Computed values

- tetragonal AlFe (#123), neutral iron vacancy (VFe): DFT-r2SCAN net magnetic moment of the vacancy supercell relative to the pristine supercell 1.6 μB